In5N2PAs2 (space group Imm2) / GGA-PBEsol / formation energy: 0.00 eV per atom